Compound, Space group, Case, Method, Result
Y₂Pt₄InGa, P3̄m1, "(101̄0) surface, 11.5 Å thick", r²SCAN, WF 3.71 eV
ordered In₀.₂Ga₀.₈As, Cm, -, PET-OMat-S (machine-learned potential), elastic Debye temperature θ_D 289.4 K
Ti3TaS2Te5Se, Pm, -, HSE12s, DOS near E_F (about ±0.4 eV) 0.384 states/eV per atom
Na₂Cu₂CrTe₄, C2/m, -, LDA, DOS near E_F (about ±0.2 eV) 0.342 states/eV per atom; electron spin polarization in an energy window around E_F 16.66 %; maximum atom-resolved spin moment 3.284 Bohr magnetons